First-principles data

We ran vdW-DF3-opt2 on AgCsF4Rb2 (space group Imm2, No. 44) (remark: doubtful: the cell and its end members may not have kept one structure) and found that its alloy formation enthalpy from the Immm parent compounds Cs3AgF4 and Rb3AgF4 is 12.19 meV per atom.